{"compound": "orthorhombic InGaAl2P4", "space_group": "Pmm2, no. 25", "method": "MS1", "formation energy [eV atom⁻¹]": -0.5}
{"compound": "orthorhombic Ag3PS4", "space_group": "Pmn21, no. 31", "system": "(100) in-plane biaxial strain of -0.5%", "method": "r2SCAN meta-GGA", "remark": "without LO-TO splitting", "top zone-centre optical mode [cm-1]": 534}